DFT results

Q: What does DD-RSH-CAM give for a fluorine interstitial defect in ordered Hf<sub>0.5</sub>Zr<sub>0.5</sub>O<sub>2</sub> (P2<sub>1</sub>) (ordered alloy) (remark: the guest may have taken a host atom's site)?
A: The nearest-neighbour F–Zr distance, charge state +3 is 2.20 Å, the nearest-neighbour F–Zr distance, charge state +2 is 2.20 Å and the nearest-neighbour F–Zr distance, charge state +1 is 2.17 Å.

Q: What does DFT-HSE06 give for a fluorine interstitial defect in polar orthorhombic ZrO<sub>2</sub> (remark: the guest may have taken a host atom's site; this charge state isn't settled)?
A: The nearest-neighbour F–Zr distance, charge state +2 is 2.19 Å.